Crystal  Symmetry  System  Functional  Remark  Computed band-gap energy [eV]
elpasolite Cs$_{2}$I$_{6}$LaLi  -  -  PBE0@PBE  doubtful: the result may have an error that comes from the set-up or the analysis  7.0
Li2TaNbO6  C2  +3% uniaxial strain along [001]  PBE0@PBE  -  6.6